DFT results

Within DFT (r2SCAN), an O atom (bonded to 2 In and 1 Ga; 3.31 Å from the defect) at an O vacancy (charge +2; the missing O was bonded to 1 In and 2 Ga; nearest metals Ga at 1.9 Å, Ga at 2.2 Å, In at 2.3 Å, Zn at 2.8 Å and Zn at 2.9 Å) in InGaZnO4 in the amorphous state (remark: such values missed their lab check; a learned potential made the glass) is found to have an oxygen-17 quadrupolar coupling C_Q of 5.19 MHz and a η (EFG) of 0.62.